First-principles data

Calculations on a two-dimensional structure of beta-InSe [P63/mmc] (1 monolayer) with PET-MAD-S 1.6+D3(BJ) (machine-learned potential) yield a formation energy of -0.61 eV per atom.
As measured, AlN (P63mc) has a band gap of 6.2 eV (adamantine, 300 K). With HSE06@PBE, we obtain for wurtzite AlN a calculated band gap of 5.54 eV.
With revPBE+D3(BJ), we obtain for the neutral Se vacancy (VSe) (site 1 of 3) in nevskite (BiSe) (36-atom supercell, Se-rich conditions) a formation energy of 2.03 eV.
With PBEsol, we obtain for neutral Ge on the Si site (GeSi) (site 4 of 4) in trigonal Ge2Si [P3m1] (48-atom supercell, Ge-rich conditions) (remark: doubtful) a formation energy of 0.12 eV.
Calculations on Bi substituting for Si in Si2N2O [Cmc21] (25% Bi) with r²SCAN yield a net spin moment of the cell of 1 μB and a largest spin moment on one atom of 0.244 μB.
With PBEsol, we obtain for C at the N position (CN) (next to 3 Al and 1 Ga) in orthorhombic GaAlN2 [Pmn21] (substituted fraction x = 1/16) a calculated widest gap near the Fermi level of 2.443 eV and a calculated gap between filled and empty levels of 0.103 eV.
With r²SCAN, we obtain for a neutral As vacancy in In2Al2P3As [P1] (under +0.5% of biaxial strain in the (001) plane (on the ordered crystal's own axes), 32-atom cell) a net spin moment of the cell of 1 μB and a largest spin moment on one atom of 0.105 μB.
Calculations on neutral P on the Zn site (PZn) in chalcopyrite-type ZnSiP2 (supercell size: 32 atoms) with BLYP+D3(BJ) yield a calculated gap between filled and empty levels of 0.000 eV.
Experimentally, ZnS (P63mc) has a = 3.821, c = 18.73 Å (6H) and a density of 4.099 g/cm³ (6H). Calculations on 6H-ZnS [P63mc] with PBE yield a lattice constant a of 3.847 Å, a lattice constant c of 18.87 Å, a density of 4.014 g/cm³, a mean distance to the nearest neighbour of 2.356 Å and a shortest distance between two atoms of 2.356 Å.
Calculations on rhombohedral MgZnO2 [R3m] with rigid-ion Morse (force field) yield a volume of 11.9 Å³ per atom.
With LDA, we obtain for trigonal Mg4H2O5 [P-3m1] a mean electron effective mass of 0.40 electron masses.
With PBE+D3(BJ), we obtain for orthorhombic Ru2Br3I3 [Amm2] a lattice constant a of 5.972 Å, a lattice constant b of 11.49 Å and a lattice constant c of 6.673 Å.